- NaNdTe2 [R-3m]: r²SCAN+rVV10 (remark: 4f levels left out) calculated direct band gap 2.32 eV, calculated band-gap energy (incl. SOC) 1.08 eV, calculated spin-orbit-corrected direct band-gap energy 2.07 eV
- tetragonal Sr₂Zn₃InGe₄ [P-4m2]: r²SCAN K0 60 GPa